r²SCAN + Landauer transport run on Σ11 (554)/(-1-18)[1-10] asymmetric tilt grain boundary in bcc W (remark: this method missed its lab check; may not be converged) finished: specific resistance = 1.91 fΩ m², mean electron reflection probability (incident from the (554) grain) = 61.3 %, mean electron reflection probability (incident from the (-1-18) grain) = 63.0 %, Landauer conductance per area = 0.3257 ×10¹⁵ S/m²
CCSD(T)//ωB97X-D3(BJ) run on gaseous CHBr, name: bromomethylene (remark: a ground state's spin is unsure; spin-contaminated) finished: vertical ionization energy = 9.45 eV, adiabatic ionization energy = 8.94 eV
binary-encounter-Bethe (BEB) theory on Hartree-Fock orbitals with an ωB97M-V threshold run on gaseous AlH2(PH3), name: dihydrido(phosphine)aluminium (remark: not checked against measurements) finished: total electron-impact ionization cross section at 50 eV = 9.51 Å², total electron-impact ionization cross section at 70 eV = 9.27 Å², total electron-impact ionization cross section at 100 eV = 8.40 Å², total electron-impact ionization cross section at 200 eV = 6.03 Å², total electron-impact ionization cross section at 500 eV = 3.28 Å², total electron-impact ionization cross section at 1000 eV = 1.93 Å²
ωB97M-V/C-PCM//B3LYP-D4 run on HF attack on Si(OH)3-OB(OH)3⁻, a cluster representing borosilicate glass, with Si–O bond breaking in aqueous medium, 3 additional explicit H₂O, etchant at 1 mol L⁻¹, associative reaction path (remark: this method missed its lab check) finished: Gibbs energy barrier at 25 °C (largest rise from the reactants or any minimum reached first) = 74.1 kJ/mol, log10 of the Eyring rate per bond in s⁻¹ (25 °C, 1 mol/L of etchant) = -0.2